{"formula": "(110) face of GaAs with no adsorbed species", "case": "recoil ejection of Ga from the surface, initial kinetic energy 6.752 eV on the Ga atom 0.66 Å beneath the highest atom (Ga-As bonds to the surface: 3), velocity 25° from the outward normal at a random open azimuth, 1.35 nm² cell, 0 K, one trajectory", "xc": "r2SCAN molecular dynamics", "normal component of the Ga kinetic energy after 13.66 fs [eV]": 4.88, "normal component of the Ga kinetic energy after 27.91 fs [eV]": 3.75, "normal component of the Ga kinetic energy after 44.15 fs [eV]": 3.07, "normal component of the Ga kinetic energy after 61.7 fs [eV]": 2.71, "normal component of the Ga kinetic energy after 80.5 fs [eV]": 2.28, "normal component of the Ga kinetic energy after 104.86 fs [eV]": 1.76}